r²SCAN+rVV10 gives the reaction W-O + HCl → W-Cl + H-O of one molecule with one W-O bond in non-crystalline WO3 (at one 1.93 Å bond picked as typical, with the attacked W bonded to 6 O, and the leaving O to 2 W at an angle of 109° to the bond) (remark: barely checked against measurements; a learned potential made the glass; its cells are open ones, with large voids; probably about 0.2 eV too low, to judge by coupled cluster on molecules; the search is unsure in glasses with a metal; the attacked bond doesn't fully break) a transition-state energy relative to the gas-phase molecule and pristine glass of 0.53 eV and a reaction barrier measured from the molecule's most stable state beside the bond of 0.99 eV.

PBEsol on HSE06 geometries gives yttrium at the hafnium position adjacent to tungsten at the hafnium position in ZrHfO4 (Pc, #7) (polar orthorhombic phase, Hf and Zr in alternate (001) planes, charge -1, spin 1, about C1 symmetry, nucleus: Y with 7 O at 2.16 to 2.35 Å, part of the defect, 3.51 Å from the atom with the most spin) a spin-up minus spin-down electron count in the atom's Voronoi cell of 0.003 electrons.

r2SCAN meta-GGA predicts that P_Si at the Σ3 (112)[1-10] STGB in fluorite-type CoSi2 (0.96 solute atoms per nm²) (remark: not checked against measurements; the solute's site lies off the boundary plane) has an E_seg (best site, relative to the matching site in bulk CoSi2, negative if bound) of -0.02 eV.

HSE06 + one-dimensional multiphonon theory predicts that the oxygen vacancy in rutile TiO2 (net spin 0 μB at charge +2 and 1 μB at charge +1) (remark: depends on the cell's size; from an extrapolated curve; other routes probably dominate; such values missed their lab check badly, and real capture can be far faster) has an electron-capture cross section of the +2 charge state at 300 K, direct multiphonon process of 3.3e-16 cm², an electron-capture cross section of the +2 charge state at 150 K, direct multiphonon process of 3.2e-16 cm², an electron-capture cross section of the +2 charge state at 450 K, direct multiphonon process of 3.6e-16 cm², a nonradiative electron capture coefficient at 300 K, direct multiphonon emission, for a center initially in charge state +2 of 4e-09 cm³/s and an activation energy of the electron capture cross-section near 300 K, charge state +2 of 0.01 eV.

ωB97M-V/C-PCM//B3LYP-D4 gives the aqueous cleavage of the Ti-N bond of Ti(OOH)(OH)2-NHTi(OH)3 (a cluster model of titanium nitride in peroxide) by HF with H3O⁺ (3 further explicit waters, etchant at 1 mol/L, its parts already together, a path on which the metal first binds the new group) (remark: this method missed its lab check; includes the metal's uptake of water; the metal may hold too few waters; forms with a further bridge, which can be much lower, were left out) a Gibbs free energy of the reactant complex relative to the separated reactants at 25 °C of -64.7 kJ/mol, a Gibbs free energy of the first transition state (Ti-F bond formation) relative to the separated reactants at 25 °C of -32.0 kJ/mol, a free energy at 25 °C of the intermediate with the bond unbroken and a new non-aqua ligand on the metal centre, relative to the isolated reactants of -105.8 kJ/mol, a Gibbs free energy of TS2 (Ti–N bond cleavage) relative to the separated reactants at 25 °C of -83.2 kJ/mol and a Gibbs energy ΔG of the post-reactive complex relative to the reactants at infinite separation (25 °C) of -187.1 kJ/mol.

rev-vdW-DF2 predicts that bond scission in MoOCl4* yielding MoCl4* + O* on Si-terminated Mo3Si(110) after adsorption of an additional 8.9 Si atoms nm⁻² (1.35 nm² cell) (remark: this method missed its lab check on clean surfaces' barriers; the surface itself rearranges; only an estimate, as no saddle converged; it binds differently on the clean surface) has a transition-state energy relative to that on the clean surface, both referenced to the gas phase of 2.34 eV.

PBEsol + defect scattering theory gives a single additional Al atom in Al3Ni5 (Cmmm, #65) (having taken the site of one Ni, which it pushed off, with the a axis shorter than b) (remark: not checked against measurements; less reliable, as a host atom has left its site; may depend on the cell's size) an orientationally averaged specific residual resistivity (dilute limit) of 46.5 μΩ cm per at.%.

r²SCAN with half a core hole gives an O atom (neighbours Ga at 1.86 Å (which has 4 O), Zn at 1.94 Å (4 O), In at 2.21 Å (6 O)) in amorphous InGaZnO4 of low density (5.24 g/cm³) (defect-free, quenched sample 5, 1 eV broadening, energy scale calibrated to ZnO's measured peak) (remark: not checked against measurements; a learned potential made the glass) an oxygen K-edge photoabsorption cross section at peak 1 of 5 of 1.02 Mb, a cross section at the 2nd of 5 maxima in the O K-edge NEXAFS of 1.01 Mb, a photoabsorption cross-section σ at the 3rd of 5 O K-edge peaks of 0.84 Mb, an O K-edge absorption cross section at the 4th of 5 peaks of 0.60 Mb and an O K-edge absorption cross section at the 5th of 5 peaks of 0.62 Mb.

HSE06 on r²SCAN geometries predicts that an O atom (bonded to 2 Ga and 1 Zn; 3.27 Å from the defect) at interstitial H (charge +1; as a hydroxyl; nearest metals Ga at 2.4 Å, Ga at 2.5 Å, Ga at 2.5 Å, Zn at 3.0 Å and Ga at 3.1 Å) in a-GaZnO (Ga:Zn = 5:1) (remark: such values missed their lab check; a learned potential made the glass) has an oxygen-17 quadrupolar coupling C_Q of -4.72 MHz.

ωB97X-D3(BJ) gives the reactant-side complex (gas-phase ligand exchange, InCl3 + Ga(CH3)3 → In(CH3)Cl2 + Ga(CH3)2Cl) (singlet) a d(Ga–Cl) for the bond formed by the reaction of 5.37 Å and a Ga-Cl Mayer bond order (bond formed by the reaction) of 0.00.

HSE06 hybrid DFT gives the titanium interstitial in Zn4SeS3 (P-43m, #215) (an ordered alloy) a nearest-neighbour Ti–S distance, charge state +3 of 2.59 Å, a nearest-neighbour Ti–S distance, charge state +2 of 2.62 Å and a nearest-neighbour Ti–Zn distance, charge state +1 of 2.64 Å.

rev-vdW-DF2 gives a subsurface F interstitial at the Rh(211) stepped surface (1.4 F atoms/nm², most stable site up to 2.15 Å deep) (remark: a host atom moved far off its site) a smallest of the three fluorine vibration frequencies in the rigid-lattice approximation of 174 cm-1, a F vib. freq. (fixed host, 2nd highest of 3 modes) of 177 cm-1 and a highest of the three vibrational frequencies of F (host atoms fixed) of 308 cm-1.

LC-ωPBE-D3(BJ)/SMD//B3LYP-D4 predicts that the Ga(OH)2(H2O)-AsH2 + Cl2 reaction in water (Ga–As bond oxidation, cluster model of GaAs) (3 further explicit waters, etchant at 1 mol/L, multistep oxidation) (remark: this method missed its lab check; no saddle was found, so a constrained structure stands in for it; in ωB97M-V/SMD it lies below a neighboring minimum, so is no barrier from that side; includes the metal's uptake of water; the metal may hold too few waters) has a ΔG(TS1) relative to the separated reactants, As-Cl bond forming and Cl-Cl bond breaking, 25 °C of -0.1 kJ/mol.

GGA-PBEsol gives Co on Al's site in wurtzite AlN (P63mc) (charge +1, 5 unpaired electrons) an on-site IFC of Co (softest axis) of 17.6 eV/Å², a middle eigenvalue of the on-site force-constant matrix of Co of 19.8 eV/Å² and a maximum principal value of the onsite force-constant tensor Φii of the cobalt atom of 19.8 eV/Å².

ωB97X-D3(BJ) predicts that gas-phase ligand exchange between WH3Br2 and SiH4 to form WH4Br and SiH3Br has a bond length r(W–Br) (reactant 1, reacting bond) of 2.37 Å, a MBO(W–Br) for the reacting bond in the first reactant of 1.20, a W Hirshfeld charge (first reactant) of 0.35 e, a Si–H bond length (reacting bond, second reactant) of 1.48 Å, a Mayer bond order of the reacting Si-H bond in the second reactant of 0.96 and a silicon partial charge in reactant 2 (Hirshfeld scheme) of 0.29 e.

r2SCAN meta-GGA gives a Zn atom (bonded to 4 O; 2.73 Å from the defect) at an O vacancy holding one H (charge +1; as H on metal; the missing O was bonded to 2 In and 2 Zn; nearest metals Zn at 1.9 Å, In at 2.1 Å, In at 2.2 Å, Zn at 2.7 Å and Zn at 3.4 Å) in amorphous In-Zn oxide (In:Zn = 1:2) (remark: such values missed their lab check; a learned potential made the glass; includes a lasting rearrangement of the glass) a ⁶⁷Zn quadrupolar coupling constant C_Q of 26.6 MHz and a quadrupole asymmetry parameter η of 0.27.

PW6B95-D3(BJ)//ωB97X-D3(BJ) gives the reactant complex of the gas-phase ligand exchange CoCp2 + Al(CH3)3 → Co(CH3)Cp + Al(CH3)2Cp (doublet) (remark: not checked against measurements) a ΔH_298 with respect to the isolated reactants of -40.0 kJ/mol.

HSE06-D3(BJ)//r²SCAN+rVV10 with a ωB97M-V cluster correction gives the reaction Si-H* + GaMe3 → Si-Me* + GaHMe2 (ligand's swap with surface hydrogen) on Si(100)-2×1 fully terminated by H–Si–Si–H dimers (1.18 nm² cell) (remark: not checked against measurements) an activation energy Ea measured from the adsorbed state of 1.23 eV, a TS energy relative to isolated reactants of 0.75 eV, an activation barrier for the reverse reaction, starting from the adsorbed products of 1.35 eV and an overall barrier Eb (biggest climb from any state to a downstream state, up to and including desorption) of 1.23 eV.

r²SCAN+rVV10 gives the etch step *RuOCl + *Cl → RuOCl2(g) (the Ru is an adatom, and takes Cl from the terrace) on Ru(10-10) with 6.5 Cl/nm² on the terrace (0.92 nm² cell) (remark: not checked against measurements; r2SCAN+rVV10's magnetism here may be an artefact; the open-shell product is less sure) a ΔE_rxn (to separated products) of 5.67 eV, a ΔE_des of the gaseous product of 5.29 eV and a desorption energy of the gaseous product from its lowest adsorbed form found of 5.36 eV.

r²SCAN+rVV10 + harmonic transition-state theory on rescaled rev-vdW-DF2 geometries and vibrations predicts that fluorine diffusion from below toward the Mo(111) surface (the most weakly bound atom of an adsorbed layer of 5.8 F atoms/nm² (3 per cell), with the others left on the surface, from its most stable site up to 2.15 Å deep to that on the surface) (remark: not checked against measurements; a lower route may have been missed) has a rate constant at 200 °C expressed as log₁₀(k/s⁻¹) of 9.1, a rate constant at 300 °C expressed as log₁₀(k/s⁻¹) of 9.7 and a rate constant at 400 °C expressed as log₁₀(k/s⁻¹) of 10.2.

PBEsol ΔSCF on HSE06 geometries predicts that a Zn atom (bonded to 4 O at 1.90 to 2.05 Å; 3.6 Å from the defect's centre; 1.2 Å into the amorphous HfO2 from the interface) at an O vacancy (charge 0; 2.4 Å into the amorphous InGaZnO4 from the interface) in a stack of amorphous HfO2 on amorphous InGaZnO4 (remark: atoms' shifts narrowly missed their lab check; one small model of the interface; includes a wider rearrangement of the stack; atoms move off their sites) has a defect-induced shift in the Zn 2p binding energy of the same atom of 0.17 eV, an initial-state Zn 2p binding energy shift relative to the same atom in the defect-free structure of 0.35 eV and a final-state (screening) contribution to the Zn 2p binding energy shift relative to the same atom in the defect-free structure of -0.18 eV.

ωB97X-D3(BJ) predicts that the transition state of the gas-phase ligand exchange Rh(EtCp)(cod) + AlH3 → RhH(cod) + AlH2(EtCp) (singlet path, step 1 of 2; cod: 1,5-cyclooctadiene) has a r(Rh–C) of the scissile bond of 2.20 Å, a MBO(Rh–C) for the bond broken during the reaction of 1.43, a r(Al–H) of the scissile bond of 1.60 Å, a MBO(Al–H) for the bond broken during the reaction of 0.77, a d(Rh–H) for the bond formed by the reaction of 2.25 Å and a Rh-H Mayer bond order (bond formed by the reaction) of 0.18.

r²SCAN+rVV10 gives wurtzite Al0.67Sc0.33N co-doped with Mg (4.17% of cation sites) and Hf (4.17% of cation sites) (stress-free, one quasi-random Al28Sc16Hf2Mg2N48 cell, uniform polarization reversal through the layered hexagonal structure) (remark: not checked against measurements) a total energy change on polarization reversal with the dopant configuration frozen of 6.9 meV per formula unit and a spontaneous polarisation along c, taken as half the switched charge of 103.8 μC/cm2.

rev-vdW-DF2 gives a bilayer of GaSe-type Ga2SSe (S-Ga-Ga-Se from the bottom) on GaSe sliding from AbbA BccB to AbbA CaaC stacking (sites lettered from the bottom, anions in capitals, strained to a common lattice) (remark: not checked against measurements) an a of 3.736 Å, an electrostatic potential step change (top − bottom, in vacuum) of 30.0 mV and a half the magnitude of the change in 2D out-of-plane polarization on switching of 0.133 pC/m.

RPBE//r²SCAN+rVV10 predicts that the reaction CH3* + H* → CH4(g) (recombinative desorption) at a threefold atom at the trench's edge and the dimer atom that it bears (In-CH3 and As-H) on InAs (001) (beta2(2x4) reconstruction, otherwise clean) (2.96 nm² cell) (remark: r2SCAN+rVV10 missed its lab check on barriers; a higher saddle may lie on the way) has an activation energy barrier (Ea) of 1.57 eV and an Ea,rev (from adsorbed products) of 2.22 eV.

LAK on r²SCAN geometries gives an O atom (bonded to 1 Ga and 2 Zn; to 1 Ga and 3 Zn without the defect; 3.21 Å from the defect) at interstitial H (charge -1; as H on metal; nearest metals Zn at 1.6 Å, Zn at 1.8 Å, Ga at 2.5 Å, Zn at 3.1 Å and Zn at 3.3 Å) in amorphous mixed oxide of indium, gallium and zinc in the atomic proportions 1:3:6 (remark: such values missed their lab check; a learned potential made the glass; usually not the lowest form at this charge) an oxygen-17 quadrupolar coupling C_Q of 3.03 MHz.

optB86b-vdW on r²SCAN geometries predicts that beryllium at the nitrogen position in V2N (P-31m, #162) (the lowest of the inequivalent sites, rich limits set by the pure elements or spontaneous vacancies, ignoring other compounds) (remark: not checked against measurements) has a solution energy of Be under V-rich conditions, relative to bulk Be of 1.55 eV and a solution energy of Be under N-rich conditions, relative to bulk Be of 4.83 eV.

r2SCAN meta-GGA predicts that an O atom (bonded to 2 In and 2 Zn; 3.75 Å from the defect) at an O vacancy (charge 0; the missing O was bonded to 4 Zn; nearest metals Zn at 1.6 Å, Zn at 1.9 Å, Zn at 1.9 Å, Zn at 3.0 Å and In at 3.6 Å) in amorphous mixed oxide of indium, gallium and zinc in the atomic proportions 1:1:4 (remark: not checked against measurements; a learned potential made the glass; with the core hole its sign may differ) has an initial-state O 1s core-level binding energy shift relative to the O average in the defect-free film of -0.27 eV and an initial-state O 1s core-level binding energy shift relative to the same atom in the defect-free structure of -0.20 eV.

HSE06 hybrid DFT gives lanthanum at the zirconium position adjacent to lanthanum at the zirconium position in monoclinic ZrO2 (P21/c, #14) (charge -1, spin 1/2, about C1 symmetry, nucleus: Zr with 7 O at 2.05 to 2.27 Å, 2.18 Å from the atom with the most spin) (remark: this charge is never the stable one; the isotropic part is numerically unsure by about 3 MHz; the isotropic part lacks core polarization) an A(⁹¹Zr) principal value (smallest in magnitude) of 10.1 MHz, a ⁹¹Zr principal hyperfine coupling constant of intermediate magnitude of 10.5 MHz and an A(⁹¹Zr) principal value (largest in magnitude) of 11.5 MHz.

HSE06 hybrid DFT gives interstitial H near the interface of amorphous La2O3 on amorphous HfO2 (1.2 Å into the amorphous La2O3 from interface 1, bonded to 1 O at charge +1, bonded to 3 La at charge -1) (remark: one site in one model; includes a wider rearrangement of the stack; the H stays a proton, with its electrons on the stack's own atoms; not converged with the cell's size; this method missed its lab check) a U_eff = E(q+1) + E(q−1) − 2E(q) at q = 0 of -2.19 eV.

RPBE at r²SCAN's lattice gives tellurium at the phosphorus position adjacent to silicon at the gallium position in GaP (charge 0, C3v symmetry, local vibrational mode: the 2nd highest of 3, mostly of atoms other than the defect's Si, 2-fold degenerate, in a phonon gap) (remark: its lab check passed, but had no case like this) a harmonic vibrational frequency (64-site supercell, single k-point) of 314 cm-1.

PBEsol on r²SCAN geometries gives vacancy-mediated tantalum diffusion in NbB2 (P6/mmm, #191) (on Nb's site, paired with a vacancy of Nb) (remark: not checked against measurements; activation energies built on it missed their lab check) an Em in the (001) plane of 6.54 eV, an upper bound on the barrier to 3D long-range migration, Em of 8.79 eV and a highest transition-state energy among the impurity hops, referenced to the ground-state impurity–vacancy complex of 6.54 eV.